Simulation summary

monoclinic Ga2O3, pair made of titanium incorporated on the gallium sublattice and a hydrogen interstitial defect, charge +1, spin 1/2, on the Ga site with 6 O at a mean 2.00 Å, about C1 symmetry, nucleus: Ga with 4 O at 1.83 to 1.86 Å, 3.33 Å from the atom with the most spin
functional: PBEsol on HSE06 geometries
remark: rough, as it's sensitive to the k-mesh; the isotropic part lacks core polarization
gallium-69 contact hyperfine constant: 11.0 MHz
anisotropic part (A∥ − a_iso)/2 of the ⁶⁹Ga hyperfine interaction: 1.33 MHz

dissociation of adsorbed H2O2 into 2 adsorbed OH on Rh(111) at an O precoverage of 11.9 nm⁻², slab area 1.01 × 10⁻¹⁴ cm² per cell
functional: rev-vdW-DF2
remark: this method missed its lab check on clean surfaces' barriers; any barrier to entering the layer is left out
saddle-point energy with respect to the gaseous reactant: -0.23 eV

clean InP (111)A substrate with the (2×2) surface structure, reaction GaCl3(g) → GaCl2* + Cl* (dissociative adsorption; GaCl2 goes to the P atom and Cl to the In atom) at two bonded surface atoms (bare In and bare P), slab model with a 1.80 nm² lateral cell
functional: HSE06-D3(BJ)//r²SCAN+rVV10
remark: r2SCAN+rVV10 missed its lab check on barriers; other bonds change too
reverse reaction barrier: 0.92 eV

α-cristobalite SiO2(101) at a hydroxyl coverage of 4.9 nm⁻² (one OH per silanol Si), reaction O-H* + Si(OMe)4 + H2O → O-Si(OMe)3* + MeOH + H2O (first ligand exchange), simulation box cross-sectional area: 1.63 nm2
functional: r²SCAN+rVV10
remark: not checked against measurements
co-adsorption energy of both molecules before reaction, negative if bound: -1.92 eV
ΔE_rxn (separated reactants → separated products): -0.74 eV
ΔE_rxn (separated reactants → separated products, best site found): -0.87 eV
reaction energy from isolated reactants to adsorbed products (before desorption): -1.85 eV
ΔE_des of both gas products: 1.12 eV

Ir(CH2CHCH2)(CO)3 adsorbed on Ir(111) precovered with 5.6 NH per nm², 1.61 nm² cell
functional: rev-vdW-DF2
remark: this method missed its lab check on clean surfaces; a bond is so stretched that an adsorbate may be little more than its pieces; a ligand is bound by another atom than usual; the layer rearranges into a higher form than its reference, and a lower one may exist; an adsorbed state may be short-lived; the layer has a lower arrangement that the search missed; the search may have missed a lower arrangement of the layer
adsorbate binding energy (negative = attractive): -2.81 eV

monoclinic HfO2 in P21/c, No. 14, pair made of barium incorporated on the hafnium sublattice and tin incorporated on the hafnium sublattice, q = -2
functional: r2SCAN
remark: such values missed their lab check
initial-state O 1s BE shift vs. pristine bulk (one atom, 4.5 Å from defect center): -0.83 eV

pristine Ru(0001), C atom (in C4H12N2Ti; bonded to 3 H and N; one of 4 alike) of the adsorbed product of the step Ti(NMe2)3* → Ti(NMe2)2* + NMe2* (earlier: Ti(NMe2)4 dissociates at its bond to NMe2), areal coverage of 0.99 per square nanometer
functional: RPBE ΔSCF on r²SCAN+rVV10 geometries
remark: not checked against measurements; the product may have lower forms
core-level C 1s binding-energy shift (relative to C bonded to 3 H and N in gaseous Ti(NMe2)4, a mean over 8 such atoms, after adding the adsorbate-free surface's work function): -0.53 eV

4H-SiC in P63mc, N on C's site next to S on C's site, 4H polytype, charge 0, spin 1/2, on the hexagonal site of C and the quasi-cubic site of C, about Cs symmetry, nucleus: Si with 3 C at 1.84 Å and 1 S at 2.33 Å, with the most spin
functional: HSE06
remark: probably depends on the cell's size; the isotropic part lacks core polarization
A_iso(²⁹Si): -61.9 MHz
b(²⁹Si) (A∥ = a + 2b): -27.4 MHz

(OH + H)/AlN(10-10) (1 OH per top Al site, 1 H per top N site), etch step *Al + *OH + HCl(g) + H2O(g) → *Al-Cl + H2O(g) + H2O(g) (HCl turning OH into H2O, with H2O as the proton's relay), simulation box with 0.93 nm² in-plane area
functional: r²SCAN+rVV10
remark: the surface is metastable, as it has a lower form
length of the new aluminum–chlorine bond in the reaction product: 2.16 Å

a single Pd adatom on bare RuAl(110)
functional: rev-vdW-DF2
shortest distance to an Al atom at the transition state of the lowest-barrier hop: 2.33 Å
transition-state height above the clean surface's topmost atom, for the lowest-barrier hop: 1.92 Å
Bader charge at the transition state of the lowest-barrier hop: -0.58 e
abs(μ_spin) on the adatom (Hirshfeld, easiest-hop saddle): 0.00 μ_B

(0001) face of beta-Si3N4 carrying 6.0 NH2 sites and 6.0 NH sites per nm², band of the N-H stretch of hydrogen-bonded NH2 bonded to Hf and Si (the lower in wavenumber of 2 such; one mode per cell) at the reacting site before the step N-H* + N-Hf(NH2)3* → (N)2Hf(NH2)2* + NH3 (earlier: HfCl4 binds at N-H and loses Cl as HCl, then NH3 replaces the grafted group's Cl with NH2, releasing HCl (three times)), computational cell 1.5 nm² in area
functional: r²SCAN+rVV10
bond length averaged over the stretching bonds: 1.030 Å
Cartesian IFC between the bonded atoms in the bond direction: 34.6 eV/Å²
HB length (H...N): 2.08 Å

α-Al2O3 in R-3c, No. 167, pair made of calcium incorporated on the aluminum sublattice and fluorine incorporated on the oxygen sublattice, most favourable atomic arrangement for each defect charge
functional: HSE06
remark: not checked against measurements
ΔEf (q = 0) at a hydrostatic volume change ΔV/V0 = -1.5%: 307 meV
ΔEf (q = 0) at a hydrostatic volume change ΔV/V0 = +1.5%: -304 meV
change in defect formation energy at -2% biaxial strain in the (001) plane for charge state 0: 764 meV
change in defect formation energy at +2% biaxial strain in the (001) plane for charge state 0: -759 meV
change in defect formation energy at -1% strain under uniaxial stress along [100] for charge state 0, most favorable orientation: 106 meV
change in defect formation energy at +1% strain under uniaxial stress along [100] for charge state 0, most favorable orientation: -154 meV

aqueous cleavage of the Zn-O bond of Zn(OH)(H2O)2-OSn(OH)3 (a cluster model of an oxide of In, Ga, Zn or Sn, such as IGZO or ITO) by water, hydrolytic cleavage in neat water with 3 additional explicit waters
functional: PBE0-D3(BJ)/SMD//B3LYP-D4
remark: this method missed its lab check; the metal has fewer neighbors than in many solids, so may react far more easily than its film; the metal may hold too few waters; ωB97M-V's barriers on metals are below measured ones; forms with a further bridge, which can be much lower, were left out
activation free energy at 25 °C (largest rise from the reactants or any earlier minimum): 36.0 kJ mol⁻¹
log10(k_Eyring/s⁻¹) per bond at 25 °C in pure water: 6.5

Ti(0001) with 3.4×10¹⁴ Cl/cm² on its terrace, etch step *TiCl3 + *Cl → TiCl4(g) (the Ti is an adatom, and takes Cl from the terrace), periodic surface cell, 1.19 nm² in area
functional: rev-vdW-DF2//r²SCAN+rVV10
remark: not checked against measurements; its electronic state is in doubt; r2SCAN+rVV10's magnetism here may be an artefact
net reaction energy after product desorption: 5.74 eV
ΔE_reaction (product adsorbed, most stable form found): 0.55 eV
desorption energy of the gaseous product from its lowest adsorbed form found: 5.19 eV

amorphous 1:3:2 indium-gallium-zinc oxide, Zn atom (bonded to 4 O; 3.92 Å from the defect) at an O vacancy holding two H (charge 0; as two H on metals; the missing O was bonded to 1 Ga and 3 Zn; nearest metals Zn at 1.7 Å, Zn at 2.0 Å, Ga at 2.3 Å, Zn at 2.9 Å and Ga at 3.2 Å)
functional: HSE06 on r²SCAN geometries
remark: such values missed their lab check; a learned potential made the glass
⁶⁷Zn quadrupole coupling C_Q (eQV_zz/h): 32.4 MHz

W(NH2)3Cl3 + NH3 → W(NH2)4Cl2 + HCl protolysis transition state in the gas phase, 2-step reaction in the singlet state, step 1
functional: ωB97X-V
H–Cl distance (bond formed in the reaction): 2.11 Å
Mayer bond order of the H–Cl bond formed in the reaction: 0.13

amorphous 2:1:3 indium-gallium-zinc oxide, H atom (neighbours Zn at 1.68 Å (which has 3 O), Zn at 1.86 Å (4 O); nearest O at 2.66 and 2.69 Å) at interstitial H (charge -1; as H on metal; nearest metals Zn at 1.7 Å, Zn at 1.9 Å, Zn at 2.5 Å, Zn at 2.8 Å and Zn at 3.1 Å)
functional: r2SCAN
remark: such values missed their lab check, which had only other elements; a learned potential made the glass; usually not the lowest form at this charge; includes a lasting rearrangement of the glass
electric quadrupole coupling constant C_Q of the ²H nucleus: 0.058 MHz
EFG tensor asymmetry: 0.09

monoclinic HfO2(001) slab supported on non-crystalline SiO2, Si atom (bonded to 4 O at 1.62 to 1.67 Å; 5.1 Å from the defect's centre; 0.6 Å into the amorphous SiO2 from the interface) at interstitial H (charge +1; 0.6 Å into the amorphous SiO2 from the interface) in a stack
functional: PBEsol ΔSCF on HSE06 geometries
remark: atoms' shifts narrowly missed their lab check; one small model of the interface; the frozen core made Si's shifts 12% too large in test molecules
ΔEB(Si 2p) relative to the same atom in the defect-free system: 0.27 eV
Si 2p core-level shift in the initial-state approximation, with respect to the same atom in the absence of the defect: 0.28 eV
screening part of the defect-induced Si 2p core-level shift (same atom, with vs. without the defect): -0.01 eV

bare GaN(10-10), Cl atom (bonded to Ga of the surface) of reacted SiHCl3 (split into Cl2HSi (on Ga and N) and Cl (on Ga)), coverage 1.01 per nm²
functional: r²SCAN ΔSCF on r²SCAN+rVV10 geometries
remark: not checked against measurements; other products may be lower
Cl 2p3/2 binding energy minus that of Cl bonded to Si in gaseous SiHCl3: -3.10 eV
initial-state contribution to the Cl 2p3/2 core-level shift relative to Cl bonded to Si in gas-phase SiHCl3: -1.28 eV
screening contribution to the Cl 2p3/2 binding energy shift with respect to Cl bound to Si in gaseous SiHCl3: -1.82 eV

first transition state in water of acid Si-Ge bond hydrolysis in Si(GeH3)2(OH)-GeH3, cluster model of SiGe, with H3O⁺, 3 further explicit waters, etchant at 1 mol/L, direct path with no adduct; at this point: Si-O forms, Si-Ge breaks and H transfer
functional: B3LYP-D4/C-PCM
Si-Ge bond distance (bond to the leaving group): 3.392 Å
absolute value of the imaginary frequency: 48 cm⁻¹
d(Si–O) of the forming bond: 1.709 Å
angle of the bond being formed to the leaving-group bond: 173 °

Zn diffusion along the coincidence interface of Cu(001) with TiN(001), matched at 13:9 surface cells, rotated by 33.7°, TiN strained by 1.5% and 1.5%
functional: PBEsol
remark: the same calculation in r2SCAN missed its lab check; an idealized interface
migration energy of the substitutional zinc–copper vacancy complex along [110]: 0.77 eV
migration energy of the substitutional zinc–copper vacancy complex along [-110]: 0.77 eV
Zn interstitial(cy) migration barrier along [110]: 1.08 eV
Zn interstitial(cy) migration barrier along [-110]: 1.08 eV

bare Mo(110) surface, band of the bend of CH bonded to two C and two Mo (the 3rd highest in wavenumber of 3 such; one mode per cell) at the reacting site after the step aniline → NHPh* + H* (aniline dissociates at a bond to H), computational cell 1.1 nm² in area
functional: PBEsol
remark: not checked against measurements; the product may have lower forms
infrared intensity I⊥ (per cell, field perpendicular to the surface plane): 5.6 km/mol

unpassivated Si(100) with a p(2×2) buckled-dimer reconstruction, reaction SiH2I2 → SiH2I* + I* (dissociative adsorption), simulation box cross-sectional area: 1.18 nm2
functional: r²SCAN+rVV10
remark: not checked against measurements
binding energy of the reactant to the surface (negative if bound): -0.83 eV
reaction energy relative to the separated reactants: -3.03 eV

Zn_Hf near the a-HfO2/a-InGa3Zn2O8 interface, at a depth of 5.6 Å in amorphous HfO2 from interface 2, 7-fold coordinated by O
functional: r2SCAN
remark: one site in one model; a metastable level in HSE06; the glass itself may hold the carrier; includes a wider rearrangement of the stack; not converged with the cell's size; the same calculation in HSE06 missed its lab check
(-1/-2) charge transition level above the VBM of amorphous InGa3Zn2O8: 0.41 eV

Na-Sc co-doped wurtzite ZnO with 8.33% Na and 8.33% Sc on the cation sites, fully relaxed, single Zn40Na4Sc4O48 SQS, single domain
functional: r²SCAN+rVV10
remark: not checked against measurements
e33: 1.50 C m⁻²
e31: -0.63 C m⁻²
e15: -0.46 C m⁻²
e31,eff of a substrate-clamped thin film: -1.60 C m⁻²

interstitial copper near the interface between amorphous Al2O3 and the underlying amorphous InGaZnO4, host a-InGaZnO4, depth from interface 1: 1.2 Å, bonded neighbors: 4 O at q = +3, 3 O at q = +1
functional: HSE06
remark: one site in one model; the glass itself may hold the carrier
(+2/+1) charge transition level above the VBM of amorphous InGaZnO4: 2.04 eV
EC − Et (+2/+1, a-InGaZnO4): 0.59 eV
(+2/+1) charge transition level above the VBM of amorphous Al2O3: 1.63 eV
EC − Et (+2/+1, a-Al2O3): 3.80 eV

dissociation of Mo(NH3)P(PF3)2* into MoP(PF3)2* and NH3* on Mo/N-terminated β-Mo2N(001)
functional: rev-vdW-DF2
remark: this method missed its lab check
forward barrier Ea,fwd, referenced to the adsorbed reactant: 1.05 eV

CaTiO3 in the perovskite structure with 1 Bi and 1 Sc substituting for Ca and Ti, respectively, per 8 f.u., single SQS, zero stress, space group P1
functional: r²SCAN+rVV10
remark: not checked against measurements
effective coordination number (ECN) of bismuth: 7
maximum bismuth offset with respect to its site in the ideal structure: 0.36 Å
average length of the bonds to titanium: 1.952 Å
smallest nearest-neighbor distance around Ti: 1.875 Å
effective coordination number (ECN) of titanium: 5.8
maximum titanium offset with respect to its site in the ideal structure: 0.12 Å

the reaction cyclo[CCCHCHCHCH]* → CCHCHCHCHC* on Si/Ti-terminated C54-TiSi2(131) (axes a < b < c)
functional: r²SCAN+rVV10//rev-vdW-DF2
remark: the same calculation in rev-vdW-DF2 missed its lab check; a much lower path may exist
forward barrier Ea,fwd, referenced to the adsorbed reactant: 1.74 eV

amorphous 1:3:6 indium-gallium-zinc oxide, Ga atom (bonded to 4 O; 3.50 Å from the defect) at an O vacancy (charge +2; the missing O was bonded to 1 In and 3 Zn; nearest metals Zn at 2.0 Å, Zn at 2.0 Å, In at 2.4 Å, Zn at 2.5 Å and Zn at 2.9 Å)
functional: r2SCAN
remark: such values missed their lab check; a learned potential made the glass
⁷¹Ga quadrupole coupling constant (C_Q): -8.4 MHz
EFG tensor asymmetry: 0.56

rhombohedral Sb2Te3 in R-3m, Pt on Sb's site
functional: r²SCAN+rVV10 with HSE06 band edges
remark: an unsure finite-size correction; a lower state may be missing; this method missed its lab check on levels
ZPL (e⁻ capture at q = +1): 0.24 eV

Ge(100)-2×1 saturated with one SH and one H per dimer (SH groups aligned on one side of the row), band of the S-H stretch of SH bonded to Ge (one mode per cell) at the reacting site before the step S-H* + SiMe3(NMe2) → S-SiMe3* + HNMe2, computational cell 1.3 nm² in area
functional: PBEsol
bond length averaged over the stretching bonds: 1.358 Å